crystal	space group	theory	result
AgCd2InS4	I-42m	LMBJ	electron effective mass m* 0.24 m₀
intermetallic CrCo5	P4/mmm	DFT (LDA)	magnetic moment 0.86 μ_B/atom